Crystal	Symmetry	System	Theory	Remark	Result
HfWTi2O8	Cmmm	(010) surface, 10.0 Å film	PBEsol	-	γ_surf 0.66 J/m^2
Mg4Cd3Hg3S2Se8	Pm	-	WC	-	electron effective mass m* 0.06 mₑ
Pb2 Se3 Sr1	Immm	-	LDA	-	electron effective mass m* 0.19 mₑ
In1 Mg1 Pt1	I4mm	(100) face, 5.2 Å thick film	PBEsol	-	γ_surf 1.34 J/m^2
ordered Sn0.125Ge0.625Si0.25	I-4	-	HSE06	-	calculated energy gap between occupied and unoccupied states 0.829 eV
As7 Ga1 In7 P1	P1	neutral arsenic-site vacancy (site 2 of 7), 32-atom supercell	PBEsol	doubtful	total spin moment per cell 0.212 μ_B; maximum spin magnetic moment on a single atom 0.022 μ_B
Hf1 La2 Mg1 O6	R-3	(11-20) face, 5.7 Å thick film	PBEsol	doubtful: the reference from which the result counts may be unsound	γ_surf 1.06 J/m^2
As3 P2 Sb1 Sc6	P-1	tellurium dopant on an arsenic site (site 1 of 2), 1 in every 9 substituted	PBEsol	-	mean density of states in a window of roughly ±0.4 eV centred on EF 0.181 states/eV per atom
AlPO4	Cmcm	Sn substituting for P, 1 in 8	PBEsol	-	total spin moment per cell 1 μ_B; maximum spin magnetic moment on a single atom 0.273 μ_B
Ba1 Ir1	R-3m	-	LDA	-	mean density of states in a window of roughly ±0.2 eV centred on EF 1.294 states/eV per atom; average Fermi velocity 2.679 10⁵ m/s; maximum spin magnetic moment on a single atom 0.000 μ_B
Hg1 K2 Sn1 Te4	I-42m	-	MACE-MPA-0 (machine-learned potential)	-	Hill shear modulus 6.88 GPa; VRH Young's modulus 17.85 GPa; elastic tensor component C11 19.70 GPa; elastic tensor component C12 12.15 GPa; elastic tensor component C13 7.18 GPa; elastic tensor component C33 44.02 GPa
La1 Mg4 Zn8	C2/m	neutral antisite zinc on the magnesium sublattice (site 1 of 2), 26-atom supercell	r²SCAN	-	mean outward displacement of first-shell atoms from the defect site -0.026 Å; largest displacement of a host atom 0.121 Å